amorphous In-Ga oxide (In:Ga = 1:5), Ga atom (neighbours O at 1.82, 1.86, 1.87 and 1.94 Å; nearest metal Ga at 2.99 Å; 4.05 Å from the defect) at an O vacancy holding one H (charge 0; as H on metal; the missing O was bonded to 3 Ga; nearest metals Ga at 2.1 Å, Ga at 2.3 Å, Ga at 2.5 Å, Ga at 3.2 Å and In at 3.4 Å)
functional: DFT-r2SCAN
remark: not checked against measurements; a learned potential made the glass; this method's Ga and In couplings were 30 to 70% too small in two measured radicals; the isotropic part lacks core polarization; this form is never the stable one in HSE06
isotropic hyperfine coupling a_iso of gallium-69: 245 MHz
smallest-magnitude principal component of the ⁶⁹Ga HFC tensor: 226 MHz
intermediate-magnitude principal value of the ⁶⁹Ga hyperfine tensor: 230 MHz
⁶⁹Ga hyperfine coupling Azz (largest-magnitude principal value): 278 MHz

amorphous In-Ga-Zn-O (In:Ga:Zn = 3:1:1), Ga atom (neighbours O at 1.84, 1.90 and 1.91 Å; nearest metal In at 3.03 Å; 1.87 Å from the defect) with the most spin in its sphere at an O vacancy with one H 2.2 Å away (charge 0; as H on metal; the missing O was bonded to 2 In and 1 Ga; the metals nearest to the vacant site are In at 1.7 Å, Ga at 1.9 Å, In at 2.9 Å, Zn at 3.2 Å and In at 3.4 Å)
functional: HSE06 on r2SCAN geometries
remark: not checked against measurements; a learned potential made the glass; it may ionize in a larger cell; this method's Ga and In couplings were 30 to 70% too small in two measured radicals; the isotropic part lacks core polarization; this form is never the stable one in HSE06
isotropic hyperfine coupling a_iso of gallium-69: 1151 MHz
smallest-magnitude principal component of the ⁶⁹Ga HFC tensor: 1105 MHz
intermediate-magnitude principal value of the ⁶⁹Ga hyperfine tensor: 1107 MHz
⁶⁹Ga hyperfine coupling Azz (largest-magnitude principal value): 1242 MHz

amorphous oxide of Ga and Zn in the atomic ratio 2:1, Ga atom (neighbours O at 1.90, 1.91 and 1.97 Å; nearest metal Zn at 2.87 Å; 4.04 Å from the defect) with the most spin in its sphere at an O vacancy holding one H (charge 0; as H on metal; the missing O was bonded to 2 Ga and 1 Zn; nearest metals Ga at 1.8 Å, Ga at 1.8 Å, Zn at 2.2 Å, Ga at 3.0 Å and Zn at 3.1 Å)
functional: DFT-r2SCAN
remark: not checked against measurements; a learned potential made the glass; this method's Ga and In couplings were 30 to 70% too small in two measured radicals; the isotropic part lacks core polarization; this form is never the stable one in HSE06
isotropic hyperfine coupling a_iso of gallium-69: 4060 MHz
smallest-magnitude principal component of the ⁶⁹Ga HFC tensor: 3984 MHz
intermediate-magnitude principal value of the ⁶⁹Ga hyperfine tensor: 3985 MHz
⁶⁹Ga hyperfine coupling Azz (largest-magnitude principal value): 4211 MHz

amorphous In-Ga-Zn-O (In:Ga:Zn = 1:4:1), Ga atom (neighbours O at 1.87, 1.90 and 1.90 Å; nearest metal Ga at 3.03 Å; 1.72 Å from the defect) with the most spin in its sphere at an O vacancy with one H 2.3 Å away (charge 0; as H on metal; the missing O was bonded to 1 In and 2 Ga; the metals nearest to the vacant site are Ga at 1.7 Å, Ga at 2.0 Å, In at 2.2 Å, Zn at 3.1 Å and Ga at 3.2 Å)
functional: LAK on r2SCAN geometries
remark: not checked against measurements; a learned potential made the glass; the isotropic part lacks core polarization; this form is never the stable one in HSE06
isotropic hyperfine coupling a_iso of gallium-69: 3128 MHz
smallest-magnitude principal component of the ⁶⁹Ga HFC tensor: 3048 MHz
intermediate-magnitude principal value of the ⁶⁹Ga hyperfine tensor: 3049 MHz
⁶⁹Ga hyperfine coupling Azz (largest-magnitude principal value): 3286 MHz

amorphous oxide of Ga and Zn in the atomic ratio 5:1, Ga atom (neighbours O at 1.87, 1.89 and 1.92 Å; H at 1.81 Å; nearest metal Ga at 2.62 Å; 1.58 Å from the defect) at an O vacancy holding one H (charge 0; as H on metal; the missing O was bonded to 2 Ga and 1 Zn; nearest metals Ga at 1.6 Å, Ga at 1.9 Å, Zn at 2.3 Å, Ga at 3.0 Å and Ga at 3.3 Å)
functional: DFT-r2SCAN
remark: not checked against measurements; a learned potential made the glass; this method's Ga and In couplings were 30 to 70% too small in two measured radicals; the isotropic part lacks core polarization; this form is never the stable one in HSE06
isotropic hyperfine coupling a_iso of gallium-69: 557 MHz
smallest-magnitude principal component of the ⁶⁹Ga HFC tensor: 516 MHz
intermediate-magnitude principal value of the ⁶⁹Ga hyperfine tensor: 525 MHz
⁶⁹Ga hyperfine coupling Azz (largest-magnitude principal value): 630 MHz

amorphous oxide of In and Ga in the atomic ratio 3:1, Ga atom (neighbours O at 1.85, 1.85 and 1.91 Å; nearest metal In at 3.16 Å; 1.86 Å from the defect) with the most spin in its sphere at an O vacancy with one H 2.6 Å away (charge 0; as H on metal; the missing O was bonded to 2 In and 1 Ga; the metals nearest to the vacant site are Ga at 1.9 Å, In at 2.3 Å, In at 2.3 Å, Ga at 3.0 Å and In at 3.4 Å)
functional: DFT-r2SCAN
remark: not checked against measurements; a learned potential made the glass; this method's Ga and In couplings were 30 to 70% too small in two measured radicals; the isotropic part lacks core polarization; this form is never the stable one in HSE06
isotropic hyperfine coupling a_iso of gallium-69: 2164 MHz
smallest-magnitude principal component of the ⁶⁹Ga HFC tensor: 2091 MHz
intermediate-magnitude principal value of the ⁶⁹Ga hyperfine tensor: 2094 MHz
⁶⁹Ga hyperfine coupling Azz (largest-magnitude principal value): 2306 MHz

amorphous In-Ga-Zn-O (In:Ga:Zn = 2:3:1), Ga atom (neighbours O at 1.82, 1.84, 1.88 and 2.00 Å; nearest metal Ga at 3.01 Å; 4.82 Å from the defect) at an O vacancy (charge +1; the missing O was bonded to 1 In and 2 Ga; nearest metals Ga at 1.8 Å, In at 2.0 Å, Ga at 2.2 Å, Zn at 3.0 Å and In at 3.2 Å)
functional: LAK on r2SCAN geometries
remark: not checked against measurements; a learned potential made the glass; the isotropic part lacks core polarization; this form is never the stable one in HSE06
isotropic hyperfine coupling a_iso of gallium-69: 53.3 MHz
smallest-magnitude principal component of the ⁶⁹Ga HFC tensor: 50.6 MHz
intermediate-magnitude principal value of the ⁶⁹Ga hyperfine tensor: 50.8 MHz
⁶⁹Ga hyperfine coupling Azz (largest-magnitude principal value): 58.5 MHz

a-Ga₂O₃, Ga atom (neighbours O at 1.82, 1.85 and 1.93 Å; nearest metal Ga at 2.61 Å; 3.27 Å from the defect) with the most spin in its sphere at an O vacancy holding one H (charge 0; as H on metal; the missing O was bonded to 3 Ga; nearest metals Ga at 1.5 Å, Ga at 2.0 Å, Ga at 3.0 Å, Ga at 3.2 Å and Ga at 3.3 Å)
functional: HSE06 on r2SCAN geometries
remark: not checked against measurements; a learned potential made the glass; this method's Ga and In couplings were 30 to 70% too small in two measured radicals; the isotropic part lacks core polarization; this form is never the stable one in HSE06
isotropic hyperfine coupling a_iso of gallium-69: 2063 MHz
smallest-magnitude principal component of the ⁶⁹Ga HFC tensor: 1992 MHz
intermediate-magnitude principal value of the ⁶⁹Ga hyperfine tensor: 1995 MHz
⁶⁹Ga hyperfine coupling Azz (largest-magnitude principal value): 2201 MHz

amorphous InGaZnO₄ cooled from the melt at 270 K/ps, Ga atom (neighbours O at 1.79, 1.89 and 1.91 Å; nearest metal Zn at 2.69 Å; 1.82 Å from the defect) with the most spin in its sphere at an O vacancy holding one H (charge 0; as H on metal; the missing O was bonded to 1 In, 1 Ga and 2 Zn; nearest metals Ga at 1.8 Å, Zn at 1.9 Å, Zn at 2.2 Å, In at 2.4 Å and Zn at 3.4 Å)
functional: DFT-r2SCAN
remark: not checked against measurements; a learned potential made the glass; it may ionize in a larger cell; this method's Ga and In couplings were 30 to 70% too small in two measured radicals; the isotropic part lacks core polarization; this form is never the stable one in HSE06
isotropic hyperfine coupling a_iso of gallium-69: 1296 MHz
smallest-magnitude principal component of the ⁶⁹Ga HFC tensor: 1249 MHz
intermediate-magnitude principal value of the ⁶⁹Ga hyperfine tensor: 1253 MHz
⁶⁹Ga hyperfine coupling Azz (largest-magnitude principal value): 1388 MHz

amorphous oxide of In and Ga in the atomic ratio 1:2, Ga atom (neighbours O at 1.85, 1.91, 1.99 and 2.07 Å; nearest metal Ga at 2.63 Å; 1.87 Å from the defect) with the most spin in its sphere at an O vacancy holding one H (charge 0; as H on metal; the missing O was bonded to 3 Ga; nearest metals Ga at 1.6 Å, Ga at 1.9 Å, Ga at 2.3 Å, In at 3.3 Å and In at 3.7 Å)
functional: LAK on r2SCAN geometries
remark: not checked against measurements; a learned potential made the glass; it may ionize in a larger cell; the isotropic part lacks core polarization; this form is never the stable one in HSE06
isotropic hyperfine coupling a_iso of gallium-69: 1858 MHz
smallest-magnitude principal component of the ⁶⁹Ga HFC tensor: 1797 MHz
intermediate-magnitude principal value of the ⁶⁹Ga hyperfine tensor: 1801 MHz
⁶⁹Ga hyperfine coupling Azz (largest-magnitude principal value): 1976 MHz

amorphous In-Ga-Zn oxide (In:Ga:Zn = 3:2:1), Ga atom (neighbours O at 1.90, 1.94, 1.96 and 1.97 Å; nearest metal In at 2.94 Å; 1.96 Å from the defect) at an O vacancy with one H 2.8 Å away (charge 0; as H on metal; the missing O was bonded to 1 In, 1 Ga and 2 Zn; the metals nearest to the vacant site are Ga at 2.0 Å, In at 2.0 Å, Zn at 2.2 Å, Zn at 2.5 Å and In at 3.6 Å)
functional: LAK on r2SCAN geometries
remark: not checked against measurements; a learned potential made the glass; it may ionize in a larger cell; the isotropic part lacks core polarization; this form is never the stable one in HSE06
isotropic hyperfine coupling a_iso of gallium-69: 769 MHz
smallest-magnitude principal component of the ⁶⁹Ga HFC tensor: 735 MHz
intermediate-magnitude principal value of the ⁶⁹Ga hyperfine tensor: 736 MHz
⁶⁹Ga hyperfine coupling Azz (largest-magnitude principal value): 837 MHz

amorphous In-Ga-Zn-O (In:Ga:Zn = 1:3:6), Ga atom (neighbours O at 1.83, 1.85, 1.87 and 1.97 Å; nearest metal In at 3.00 Å; 5.9 Å from the defect) at an O vacancy holding one H (charge 0; as H on metal; the missing O was bonded to 4 Zn; nearest metals Zn at 1.8 Å, Zn at 2.2 Å, Zn at 2.8 Å, Zn at 2.9 Å and In at 3.4 Å)
functional: HSE06 on r2SCAN geometries
remark: not checked against measurements; a learned potential made the glass; it may ionize in a larger cell; this method's Ga and In couplings were 30 to 70% too small in two measured radicals; the isotropic part lacks core polarization; this form is never the stable one in HSE06
isotropic hyperfine coupling a_iso of gallium-69: 62.7 MHz
smallest-magnitude principal component of the ⁶⁹Ga HFC tensor: 60.3 MHz
intermediate-magnitude principal value of the ⁶⁹Ga hyperfine tensor: 60.5 MHz
⁶⁹Ga hyperfine coupling Azz (largest-magnitude principal value): 67.3 MHz

amorphous oxide of Ga and Zn in the atomic ratio 1:2, Ga atom (neighbours O at 1.86, 1.88 and 1.95 Å; nearest metal Zn at 2.93 Å; 1.71 Å from the defect) with the most spin in its sphere at an O vacancy with one H 2.1 Å away (charge 0; as H on metal; the missing O was bonded to 1 Ga and 3 Zn; the metals nearest to the vacant site are Ga at 1.7 Å, Zn at 2.1 Å, Zn at 2.4 Å, Zn at 2.4 Å and Zn at 3.3 Å)
functional: HSE06 on r2SCAN geometries
remark: not checked against measurements; a learned potential made the glass; it may ionize in a larger cell; this method's Ga and In couplings were 30 to 70% too small in two measured radicals; the isotropic part lacks core polarization; this form is never the stable one in HSE06
isotropic hyperfine coupling a_iso of gallium-69: 2955 MHz
smallest-magnitude principal component of the ⁶⁹Ga HFC tensor: 2890 MHz
intermediate-magnitude principal value of the ⁶⁹Ga hyperfine tensor: 2891 MHz
⁶⁹Ga hyperfine coupling Azz (largest-magnitude principal value): 3083 MHz